Task: estimate the PBEsol result for KCrSbAsS₇ (P1, #1) (remark: doubtful: the cell and its end members may not have kept one structure).
Answer: energy of mixing from KCrAs2S7 and KCrSb2S7 in the C2 structure -13.62 meV/atom